First-principles data

low-density amorphous InGaZnO4 (5.24 g/cm³), O atom (of a hydroxyl; neighbours Zn at 1.96 Å (which has 3 O), Zn at 2.16 Å (5 O), In at 2.22 Å (3 O); H at 0.984 Å; 0.98 Å from the defect) at interstitial H (charge -1; as a hydroxyl; nearest metals Zn at 2.3 Å, Zn at 2.6 Å, In at 2.9 Å, In at 3.0 Å and In at 3.3 Å) by LAK ΔSCF on r²SCAN geometries (remark: a learned potential made the glass; metals trap two of the electrons, and in HSE06 such forms are almost never as stable as charge +1; without the cell's charged background, about 0.2 eV higher per unit of positive charge) -> core-level O 1s binding-energy shift (relative to its element's mean in the defect-free film) 1.65 eV
amorphous SiO2 surface at a coverage of 4.1 OH per nm², O atom (in O2S; bonded to S) of reacted SO2 (inserted into a surface Si-O bond), coverage 0.69 per nm² by HSE06 ΔSCF on r²SCAN+rVV10 geometries (remark: not checked against measurements; one small patch, and a learned potential made the glass; the surface is metastable, as it has a lower form; other products may be lower) -> core-level O 1s binding-energy shift (relative to O bonded to S in gaseous SO2) -1.66 eV